DFT results

baddeleyite titanium dioxide; PBE; ΔEf -3.01 eV/atom; vs observed: TiO2 (phase not stated): formation enthalpy = -944.7 kJ/mol (298 K)